α-AlF₃(01-12) with one extra AlF₃ formula unit, ligand transfer F* + SnCl4 → Cl* + SnFCl3, which hands Cl to the added Al atom (originally bonded to 5 F), 1.92 nm² cell by r2SCAN+rVV10 => new Cl–Al bond length in the product 2.06 angstrom